DFT results

orthorhombic AsBeLiSe2Si in C2221 by r2SCAN → calculated density 3.78 g/cc, E$_{hull}$ (compound itself excluded from the hull) 61 meV atom⁻¹, E$_{coh}$ 3.72 eV per atom
TaIr in P4/mmm by PBEsol → calculated density 19.85 g/cc, E$_{hull}$ (compound itself excluded from the hull) -4 meV atom⁻¹, Fermi-level density of states 0.70 per eV per atom
1T-S$_2$Ta by optB86b-vdW → calculated density 7.07 g/cc, E$_{hull}$ (compound itself excluded from the hull) 20 meV atom⁻¹, Fermi-level density of states 0.50 per eV per atom [measured: density = 7.16 g/cm³ (1s, x-ray)]
Y2Al3Ge in R-3m by r2SCAN → calculated density 4.64 g/cc, E$_{hull}$ (compound itself excluded from the hull) 70 meV atom⁻¹, E$_{coh}$ 4.40 eV per atom, Fermi-level density of states 0.30 per eV per atom
Hg$_3$O$_{12}$SrTi$_4$ in R3, no. 146 by r2SCAN → calculated density 7.67 g/cc, E$_{hull}$ (compound itself excluded from the hull) 59 meV atom⁻¹, E$_{coh}$ 5.22 eV per atom
Ba$_4$HfLu$_4$O$_{12}$ in P-3, no. 147 by r2SCAN → calculated density 8.12 g/cc, E$_{hull}$ (compound itself excluded from the hull) -11 meV atom⁻¹, E$_{coh}$ 6.68 eV per atom
AlSbSe$_3$ in Cmc2$_1$, no. 36 by rev-vdW-DF2 → calculated density 4.63 g/cc, E$_{hull}$ (compound itself excluded from the hull) 29 meV atom⁻¹
Zr3NiAl2N in Fd-3m by PBEsol → calculated density 6.25 g/cc, E$_{hull}$ (compound itself excluded from the hull) -55 meV atom⁻¹, Fermi-level density of states 0.43 per eV per atom
Bi$_2$GeTe$_4$ in R-3m, no. 166 by r2SCAN+rVV10 → calculated density 7.31 g/cc, E$_{hull}$ (compound itself excluded from the hull) 22 meV atom⁻¹, E$_{coh}$ 2.93 eV per atom [measured: density = 7.512 g/cm³ (trigonal, X-ray density)]
As$_7$In$_4$Rb$_9$ in Cmce, no. 64 by r2SCAN+rVV10 → calculated density 4.23 g/cc, E$_{hull}$ (compound itself excluded from the hull) 23 meV atom⁻¹, E$_{coh}$ 2.54 eV per atom
SSc$_2$ in P-3m1, no. 164 by r2SCAN → calculated density 3.26 g/cc, E$_{hull}$ (compound itself excluded from the hull) 17 meV atom⁻¹, E$_{coh}$ 5.06 eV per atom, Fermi-level density of states 0.56 per eV per atom
As$_6$Sn$_7$Te in R-3, no. 148 by r2SCAN → calculated density 6.73 g/cc, E$_{coh}$ 3.08 eV per atom, Fermi-level density of states 0.38 per eV per atom
Cs4BeSb2 in R-3m by r2SCAN+rVV10 → calculated density 3.78 g/cc, E$_{hull}$ (compound itself excluded from the hull) 2 meV atom⁻¹, E$_{coh}$ 2.32 eV per atom
TlBa2LaTi4O12 in Amm2 by r2SCAN → calculated density 6.46 g/cc, E$_{coh}$ 6.37 eV per atom
IrPt$_2$Se$_4$ in R-3m, no. 166 by optB86b-vdW → calculated density 10.75 g/cc, E$_{hull}$ (compound itself excluded from the hull) 65 meV atom⁻¹, Fermi-level density of states 0.60 per eV per atom
Cl$_{11}$PW$_4$ in C2/m, no. 12 by r2SCAN+U+rVV10 → calculated density 4.81 g/cc, E$_{hull}$ (compound itself excluded from the hull) 79 meV atom⁻¹
Ba$_3$Pd$_2$ in P-3m1, no. 164 by r2SCAN → calculated density 5.01 g/cc, E$_{hull}$ (compound itself excluded from the hull) 39 meV atom⁻¹, E$_{coh}$ 3.33 eV per atom, Fermi-level density of states 0.36 per eV per atom
SrCu2Ge2 in I4/mmm by r2SCAN+rVV10 → calculated density 6.58 g/cc, E$_{hull}$ (compound itself excluded from the hull) -17 meV atom⁻¹, E$_{coh}$ 4.08 eV per atom, Fermi-level density of states 0.30 per eV per atom
Hf$_3$NSn in Cmcm, no. 63 by r2SCAN → calculated density 12.63 g/cc, E$_{hull}$ (compound itself excluded from the hull) 15 meV atom⁻¹, E$_{coh}$ 6.44 eV per atom, Fermi-level density of states 0.47 per eV per atom
ordered GeSe$_{0.5}$S$_{0.5}$ in P2$_1$, no. 4 by r2SCAN+rVV10 → calculated density 4.23 g/cc, E$_{coh}$ 3.71 eV per atom, Fermi-level density of states 0.042 per eV per atom
GaSiP2ON5 in P1 by r2SCAN → calculated density 3.45 g/cc, E$_{hull}$ (compound itself excluded from the hull) 17 meV atom⁻¹, E$_{coh}$ 5.06 eV per atom
Bi$_7$Li$_3$Lu$_4$Mg$_3$Ni$_4$ in R3, no. 146 by r2SCAN → calculated density 8.46 g/cc, E$_{coh}$ 3.34 eV per atom
B1 ClLi by r2SCAN → calculated density 2.11 g/cc, E$_{hull}$ (compound itself excluded from the hull) -2017 meV atom⁻¹, E$_{coh}$ 3.51 eV per atom [measured: density = 2.1 g/cm³ (given as relative density), cohesive energy = 165.2 kcal/mol]
CaCuP in P63/mmc by r2SCAN → calculated density 4.07 g/cc, E$_{hull}$ (compound itself excluded from the hull) -133 meV atom⁻¹, E$_{coh}$ 4.13 eV per atom
Co$_3$Ga$_{16}$Y$_4$ in P4/mmm, no. 123 by r2SCAN → calculated density 6.95 g/cc, E$_{hull}$ (compound itself excluded from the hull) -10 meV atom⁻¹, E$_{coh}$ 3.82 eV per atom, Fermi-level density of states 0.16 per eV per atom
K$_2$P$_2$Pd in Cmcm, no. 63 by r2SCAN+rVV10 → calculated density 3.10 g/cc, E$_{hull}$ (compound itself excluded from the hull) 214 meV atom⁻¹, E$_{coh}$ 3.09 eV per atom, Fermi-level density of states 0.38 per eV per atom [measured: density = 3.142 g/cm³ (K2PdAs2 type, X-ray)]
ordered Sn$_{0.5}$Ge$_{0.5}$SbTe in P3m1, no. 156 by r2SCAN+rVV10 → calculated density 6.31 g/cc, E$_{hull}$ (compound itself excluded from the hull) 37 meV atom⁻¹, E$_{coh}$ 3.12 eV per atom
Ag$_3$In$_2$S$_6$Tl in C222, no. 21 by r2SCAN+rVV10 → calculated density 5.35 g/cc, E$_{coh}$ 3.40 eV per atom
Rb2NiF5 in P4/mmm by r2SCAN+U → calculated density 3.75 g/cc, E$_{hull}$ (compound itself excluded from the hull) -9 meV atom⁻¹
ordered GaSiAsTe$_{0.5}$Se$_{0.5}$ in P3m1, no. 156 by vdW-DF3-opt2 → calculated density 4.56 g/cc, E$_{hull}$ (compound itself excluded from the hull) 50 meV atom⁻¹
Pb2ScSbO6 in R3 by r2SCAN → calculated density 6.55 g/cc, E$_{hull}$ (compound itself excluded from the hull) 43 meV atom⁻¹, E$_{coh}$ 4.93 eV per atom
Hf$_5$N$_5$Sc in C2/m, no. 12 by r2SCAN → calculated density 12.12 g/cc, E$_{hull}$ (compound itself excluded from the hull) 32 meV atom⁻¹, E$_{coh}$ 7.25 eV per atom, Fermi-level density of states 0.34 per eV per atom